Calculated properties

With r2SCAN, we obtain for the 193Ir Mössbauer spectrum of Hf3IrN in Cmcm an iridium isomer shift referenced to metallic iridium of 1.88 mm/s.